Task: estimate the HSE06 on r2SCAN+rVV10 geometries result for ZrO2 in space group Pca2₁ (No. 29) ((001)-oriented film, -3% biaxial strain) (remark: not checked against measurements).
Answer: calculated band gap 5.42 eV

Q: What does RPBE//rev-vdW-DF2 give for the reaction Ru(CH3)Cp(CO)2(g) + 1/3 CH3OH(g) + 37/6 O2(g) → Ru(s) + 19/3 CO2(g) + 2 CO(g) + 14/3 H2(g) (remark: this method missed its lab check, putting depositions too far uphill)?
A: The electronic reaction energy is -22.56 eV, the reaction free energy with each gas at 1 bar (200 °C) is -26.36 eV, the reaction free energy with each gas at 1 bar (300 °C) is -27.00 eV and the reaction free energy with each gas at 1 bar (400 °C) is -27.64 eV.

Task: estimate the rev-vdW-DF2 result for Rh(CH2CHCH2) adsorbed on Al/Rh-terminated RhAl(110).
Answer: shortest bond from adsorbate Rh to surface Al 2.43 Å, shortest bond from adsorbate Rh to surface Rh 2.60 Å, longest Rh-C bond length within the adsorbate 2.18 Å, C-H bond length within the adsorbate 1.09 Å and C-C bond length within the adsorbate 1.42 Å

Task: estimate the rev-vdW-DF2 result for Ni substituting for Si at the coincidence interface of Pnma NiSi(010) with two sheets of graphene (antisite coverage 1 atom per 1.13 nm², 4 surface cells matched to 21, twisted by 12.6°, graphene lattice strained 2.4% and 1%) (remark: the same calculation in r2SCAN missed its lab check; an idealized interface, with no sites tried inside the graphene).
Answer: Rice-Wang change in the work of separation per antisite atom (negative if embrittling) (antisite atom on the NiSi fracture surface) -0.02 eV